Calculated properties

- single Rh adatom on a pseudomorphic two-layer Ru film on Rh(111): DFT-PBEsol (remark: not checked against measurements; the added element's arrangement is assumed) lowest-barrier direction's hop activation energy 0.446 eV
- reaction CH* → C* + H* on Al-terminated γ-TiAl(110): r2SCAN+rVV10//rev-vdW-DF2 (remark: the same calculation in rev-vdW-DF2 missed its lab check; the slab's lower magnetic state isn't used) activation energy (Ea) relative to the adsorbed reactant state 1.23 eV
- SiO2-capped Si0.5Ge0.5(001) pseudomorphically strained to silicon, Si atom (bonded to 2 O at 1.67 Å, 1 B at 1.94 Å and 1 Ge at 2.42 Å; bonded to the added B; 0.5 Å into the amorphous SiO2 from the interface) at a Si dangling bond (backed by two Si and one Ge, a centre of the Pb family) with B in place of the Si (charge -1; spin moment 1 μB; 1.1 Å into the Si0.5Ge0.5 from the interface) in a stack: PBEsol ΔSCF on HSE06 geometries (remark: atoms' shifts narrowly missed their lab check; one small model of the interface; the alloy is an ordered stand-in; the mean of any spin-split line; the frozen core made Si's shifts 12% too large in test molecules; includes this model's interface dipole) shift in the silicon 2p core-electron binding energy from its mean inside the pristine Si0.5Ge0.5 0.98 eV
- IGZO (space group P2/m, no. 10), gallium–oxygen divacancy, with its cations ordered, on the O site with 2 Ga + 2 Zn neighbours at a mean 1.99 Å, net spin 1 μB at charge 0 and 0 μB at charge -1: hybrid DFT (HSE06) transition level ε(-1/0) measured from the VBM 1.13 eV, transition level ε(-1/0) measured down from the CBM 1.89 eV
- diamond (carbon), Ge diffusing interstitially, path: the lowest for long-range travel, charge 0: DFT (r2SCAN) (remark: a change of spin could lower the barrier; this method missed its lab check) pressure derivative of the migration barrier, dE_m/dP 1.2 Å3, dE_m/dε for in-plane biaxial strain, (001) plane (ε > 0 in tension, min. over orientations) -401 meV/%, rate of change of the diffusion barrier with equibiaxial tensile strain in the (001) plane, highest value over orientations 233 meV/%, minimum strain derivative of the migration barrier over orientations, uniaxial stress along [110] (tensile strain positive) -383 meV/%, (∂Em/∂ε)_max over orientations, uniaxial stress along [110], tension positive 287 meV/%
- germanium, vacancy, at the measured lattice, charge 0, atom: Ge with 3 Ge at 2.52 to 2.53 Å, 2.0 Å from the defect: PBEsol ΔSCF on r2SCAN geometries (remark: such values missed their lab check; the ground state's spin is unsure; one k-point can split like atoms by about 0.3 eV) Ge 2p core-electron binding energy shift (ΔCEBE) relative to the pristine lattice -0.69 eV
- gaseous SeF3, name: selenium trifluoride: ωB97X-D3(BJ) zero-point energy 0.166 eV
- Cu(111) (clean surface), F atom (bonded to 2 Cu of the surface) of intact adsorbed IF5, coverage 1.14 per nm²: r2SCAN ΔSCF on r2SCAN+rVV10 geometries (remark: not checked against measurements; partly dissociated, with a bond stretched by over 18%) shift in fluorine 1s binding energy, referred to the vacuum level by adding the adsorbate-free surface's work function, from that of I-bonded F lying 1.89 Å from its heavy neighbor in IF5 vapor -5.00 eV, initial-state part of the F 1s shift (relative to F bonded to I in gaseous IF5, 1.89 Å from its heavy neighbour, after adding the adsorbate-free surface's work function) -1.70 eV, final-state (screening) part of the F 1s shift (relative to F bonded to I in gaseous IF5, 1.89 Å from its heavy neighbour, after adding the adsorbate-free surface's work function) -3.30 eV
- pyridine adsorbed on bare wurtzite ZnO(10-10), coverage 0.75 per nm², intact: r2SCAN+rVV10 shortest interfacial N-Zn bond, adsorbate N to substrate Zn 2.04 Å
- T-phase (P4mm) PbTiO3 (001) layer between two grounded Pd (001) contacts, 16 cation planes thick, ending in TiO2 below and PbO above, fcc Pd strained to fit the film, abrupt single-domain model, polarized toward the top interface, planes counted from the interface that the polarization points away from: r2SCAN+rVV10 (remark: not checked against measurements) average Bader charge of the cations in cation plane 1 2.23 e, average Bader charge of the cations in cation plane 2 1.43 e, average Bader charge of the cations in cation plane 3 2.29 e, average Bader charge of the cations in cation plane 4 1.43 e, average Bader charge of the cations in cation plane 5 2.29 e, average Bader charge of the cations in cation plane 6 1.43 e
- AlN(0001) with three NH2 and one NH3 per four surface Al atoms (one adsorbate on each), band of the antisymmetric N-H stretch of weakly hydrogen-bonded NH2 bonded to Al (6 modes per cell), 1.0 nm² cell: DFT-PBEsol (remark: the slab has an unscreened polarization field) intensity-weighted mean harmonic frequency 3466 cm^-1
- amorphous mixed oxide of indium, gallium and zinc in the atomic proportions 2:2:1, O atom (bonded to 2 In and 1 Ga at 1.86 to 2.13 Å), defect-free, quenched sample 5: HSE06 on r2SCAN geometries (remark: such values missed their lab check; a learned potential made the glass) NQCC C_Q for ¹⁷O 4.31 MHz
- beta-silicon nitride, Fe substitutional on Si, charge -2, spin 2, about Cs symmetry, nucleus: Si with 4 N at 1.65 to 1.76 Å, 3.02 Å from the atom with the most spin, mean of 2 alike: hybrid DFT (HSE06) integrated spin magnetization in the atom's Voronoi volume 0.007 electrons, PAW-sphere s spin population of the atom 0.001 electrons, integrated p spin density inside the atomic PAW sphere 0.003 electrons, d contribution to the site's PAW-sphere spin magnetisation 0.003 electrons
- substitutional chlorine impurity (Cl_O) in amorphous In-Ga-Zn-O of composition In:Ga:Zn = 4:2:3, at an O site originally bonded to Ga at 1.82 Å, Zn at 1.97 Å, Zn at 2.02 Å, In at 2.26 Å: HISS (remark: a learned potential made the glass; not checked against measurements; one site in one model; includes a lasting rearrangement of the glass) transition level ε(-1/+1) measured down from the CBM -0.58 eV
- cyclo[CH2CH2CH2CHCH] adsorbed on Si/Ti-terminated Ti5Si3(0001): rev-vdW-DF2 (remark: this method missed its lab check on binding energies; the program warned about an electronic state) free energy of adsorption with harmonic vibrational contributions at 200 °C and 10 Pa -0.67 eV, free energy of adsorption with harmonic vibrational contributions at 300 °C and 10 Pa -0.39 eV, free energy of adsorption with harmonic vibrational contributions at 400 °C and 10 Pa -0.11 eV
- unmodified HfO2(001) in the monoclinic phase, ordered monolayer of the amine C4H11N (R-NH2 → RNH2*, R = butyl): rev-vdW-DF2 (remark: this kind of calculation missed its lab check; at one density or more, includes a rearrangement of the surface) packing density with the lower energy per molecule (2.53 vs. 3.79) 2.53 molecules/nm²